Compound	Symmetry	Theory	Energy of formation [eV per atom]
Ba$_{3}$Sn$_{2}$As$_{4}$	P2$_{1}$/c	r2SCAN+rVV10	-1.02
ScHf$_{3}$Ti$_{2}$	P$\bar{6}$2m	r²SCAN	0.04
La2AuN (lanthanum gold nitride)	Cmcm, orthorhombic	r²SCAN	-1.14
RbKSiSeS2	C2/m	r2SCAN+rVV10	-1.26
SrIn$_{8}$	I4/mmm	r²SCAN	-0.18
MgMnSnF$_{6}$	P312	r2SCAN+U	-3.00
Sc$_{3}$MgIr$_{8}$	P3m1	r²SCAN	-0.73
Sr3Mn2CmO8	Amm2	r2SCAN+U	-2.86
Fe$_{3}$V$_{5}$O$_{16}$	P2	r2SCAN+U	-2.14
Zn$_{3}$TeO$_{6}$ (zinc orthotellurate)	R3	r²SCAN	-1.44
Na$_{3}$Tl$_{2}$NbSe$_{6}$	C2/m	r2SCAN+rVV10	-0.87
Zn$_{2}$WMoO$_{6}$	P2$_{1}$/c	r2SCAN+U	-1.87
KTl$_{2}$WF$_{6}$	P2$_{1}$/c	r2SCAN+U	-2.43
MnCoIrSi	F$\bar{4}$3m	r²SCAN	-0.57
MnNbOF5·4H2O	P21	r2SCAN+U+rVV10	-1.93
AgMgF$_{4}$	P2$_{1}$/c	r²SCAN	-2.54
Na3Sr3AlP4	P63mc	r2SCAN+rVV10	-1.01
tetragonal Cu$_3$O$_8$Pb$_2$SmSr$_2$	P4/mmm, no. 123	r2SCAN+U	-1.97
Ca$_{2}$MgPd$_{5}$Zn$_{2}$	P4/mbm	r²SCAN	-0.65
NdIrP	I4$_{1}$md	r²SCAN	-1.29
Tl2PbHgBr4	C2/m	r2SCAN+rVV10	-0.84
MgGa$_{2}$Ge$_{2}$	P$\bar{3}$m1	r²SCAN	-0.03
Ag4Cu6F19	I23	r²SCAN	-1.60
VFe$_{8}$	I4/mmm	r²SCAN	-0.06
ScZr2Nb	P4/mmm	r²SCAN	0.10
CaAgAs	P2$_{1}$/m	r²SCAN	-0.89
Sr$_{3}$Pt$_{4}$Al$_{4}$	I$\bar{4}$3m	r²SCAN	-0.98
Fr$_{2}$NaLuCl$_{6}$	Fm$\bar{3}$m	r2SCAN+rVV10	-2.50
AcNiF$_{6}$	C2/m	r2SCAN+U	-3.22
NaPuVCl$_{6}$	P$\bar{3}$1c	r2SCAN+U+rVV10	-2.05
C$_{14}$H$_{19}$BrO$_{4}$	P2$_{1}$	r2SCAN+rVV10	-0.27
ordered Cs$_{0.5}$Na$_{0.5}$Sb	Pnma	r2SCAN+rVV10	-0.49